Calculated properties

DFT (LDA) run on LuPdAs (Pnma) finished: density of states within about 0.4 eV of the Fermi energy = 0.114 states/eV per atom
DFT-PBEsol run on CaTl2Te4 (Cccm) finished: density of states within about 0.4 eV of the Fermi energy = 0.273 states/eV per atom, G_VRH = 11.89 GPa, Hill-averaged Young's modulus = 31.29 GPa, Poisson's ratio from the Hill-averaged bulk and shear moduli = 0.316, polycrystalline longitudinal elastic wave velocity vl = 2.547 km/s, S-wave velocity of the polycrystalline material = 1.322 km/s
optB88-vdW run on K2AuCl4 (P4/mmm) (remark: doubtful: a missing or small moment may come from starting with too little spin, or none) finished: density of states within about 0.4 eV of the Fermi energy = 0.332 states/eV per atom
DFT (LDA) run on Pt4Te3SSe4 (Cm) finished: density of states within about 0.4 eV of the Fermi energy = 0.321 states/eV per atom
r²SCAN+rVV10 run on MgHfNi2 (Cmmm) finished: density of states within about 0.4 eV of the Fermi energy = 0.600 states/eV per atom
rMS-RPBEl run on Rh3Pd3Zn3InGa2 (Cmm2), at p = 8 GPa finished: density of states within about 0.4 eV of the Fermi energy = 0.321 states/eV per atom
revTPSS run on GeSn2 (P3m1), +4.5% [0001] uniaxial strain finished: density of states within about 0.4 eV of the Fermi energy = 0.170 states/eV per atom
hybrid DFT (HSE06) run on Pd4Ge (P2/m) finished: density of states within about 0.4 eV of the Fermi energy = 0.310 states/eV per atom
hybrid DFT (HSE06) run on NiSn2Pb2 (Immm) finished: density of states within about 0.4 eV of the Fermi energy = 0.419 states/eV per atom
DFT-PBEsol run on Ti3MoW2Ge2Si (Amm2) finished: density of states within about 0.4 eV of the Fermi energy = 0.754 states/eV per atom, G_VRH = 85.75 GPa, Hill-averaged Young's modulus = 224.5 GPa, maximum zone-centre phonon frequency ω_max of the modelled cell = 471.3 cm^-1, ΔH_mix relative to Ti3Mo3Ge2Si (P-62m) and Ti3W3Ge2Si (P-62m) = -1.292 meV per atom, Poisson's ratio from the Hill-averaged bulk and shear moduli = 0.309
r²SCAN-L run on MoSSe (Pnma), in the ZrSSe lattice finished: density of states within about 0.4 eV of the Fermi energy = 0.907 states/eV per atom
r²SCAN+D3(BJ) run on Hf2Zr2S5Te3 (Pm) finished: density of states within about 0.4 eV of the Fermi energy = 0.151 states/eV per atom
BEEF-vdW run on VGeS4 (I4_1md) finished: density of states within about 0.4 eV of the Fermi energy = 0.465 states/eV per atom
DFT (LDA) run on TiZrBi (I4/mmm) finished: density of states within about 0.4 eV of the Fermi energy = 1.162 states/eV per atom
HISS run on ZrAlB4 (Pmmm), 1:1 superlattice finished: density of states within about 0.4 eV of the Fermi energy = 0.116 states/eV per atom
DFT (r2SCAN) run on Mg2LaYPd2Si4 (C222) finished: density of states within about 0.4 eV of the Fermi energy = 0.240 states/eV per atom, maximum zone-centre phonon frequency ω_max of the modelled cell = 447.0 cm^-1, ΔH_mix relative to MgLaPdSi2 (I-4m2) and MgYPdSi2 (I-4m2) = 9.646 meV per atom
DFT (r2SCAN) run on La2Au4Zn2GaSn (C222) finished: density of states within about 0.4 eV of the Fermi energy = 0.523 states/eV per atom, maximum zone-centre phonon frequency ω_max of the modelled cell = 186.3 cm^-1, ΔH_mix relative to LaAu2ZnGa (I-4m2) and LaAu2ZnSn (I-4m2) = -2.018 meV per atom
hybrid DFT (HSE06) run on Pd2PtSn (P4/mmm) finished: density of states within about 0.4 eV of the Fermi energy = 0.248 states/eV per atom, maximum zone-centre phonon frequency ω_max of the modelled cell = 207.7 cm^-1, ΔH_mix relative to Pt3Sn (Pm-3m) and Pd3Sn (Pm-3m) = -7.415 meV per atom
hybrid DFT (HSE06) run on AlB2-type MgB2 finished: density of states within about 0.4 eV of the Fermi energy = 0.190 states/eV per atom
DFT-PBEsol run on VMo5Ni2 (P-4m2) finished: density of states within about 0.4 eV of the Fermi energy = 1.175 states/eV per atom, G_VRH = 112.8 GPa, Hill-averaged Young's modulus = 295.7 GPa, maximum zone-centre phonon frequency ω_max of the modelled cell = 318.1 cm^-1, ΔH_mix relative to V3Ni (Pm-3n) and Mo3Ni (Pm-3n) = 3.214 meV per atom, Poisson's ratio from the Hill-averaged bulk and shear moduli = 0.311
DFT (LDA) run on Sn4Ge7C (P3m1) finished: density of states within about 0.4 eV of the Fermi energy = 0.239 states/eV per atom
vdW-DF-C09 run on Sn3PbGe2Si2 (C2) finished: density of states within about 0.4 eV of the Fermi energy = 0.099 states/eV per atom
hybrid DFT (HSE06) run on La4Pd2Zn3Ag3 (Fmm2) finished: density of states within about 0.4 eV of the Fermi energy = 0.587 states/eV per atom
BEEF-vdW run on TiTaSe (P4/nmm) finished: density of states within about 0.4 eV of the Fermi energy = 0.634 states/eV per atom
DFT-PBEsol run on rock-salt InN (Fm-3m) finished: density of states within about 0.4 eV of the Fermi energy = 0.143 states/eV per atom, maximum zone-centre phonon frequency ω_max of the modelled cell = 479.0 cm^-1
DFT-PBEsol run on Zr2CO (P4mm) finished: density of states within about 0.4 eV of the Fermi energy = 0.317 states/eV per atom, G_VRH = 110.0 GPa, Hill-averaged Young's modulus = 283.8 GPa, elastic tensor component C11 = 391.5 GPa, elastic tensor component C12 = 219.2 GPa, elastic tensor component C13 = 84.83 GPa
DFT (LDA) run on Ir4Mg3In5 (P-43m) finished: density of states within about 0.4 eV of the Fermi energy = 0.389 states/eV per atom
BLYP run on Mo2IrRh (P4/mmm) finished: density of states within about 0.4 eV of the Fermi energy = 0.656 states/eV per atom
hybrid DFT (HSE06) run on Pt2AgAu5 (I4/mmm) finished: density of states within about 0.4 eV of the Fermi energy = 0.286 states/eV per atom
DFT (r2SCAN) run on W2Ti2S7Se (P3m1) finished: density of states within about 0.4 eV of the Fermi energy = 0.253 states/eV per atom
AM05 run on nine-layer rhombohedral BaRuO3 finished: density of states within about 0.4 eV of the Fermi energy = 0.591 states/eV per atom
r²SCAN+SOC run on La2YFe3Si6 (C2/m) finished: density of states within about 0.4 eV of the Fermi energy = 0.703 states/eV per atom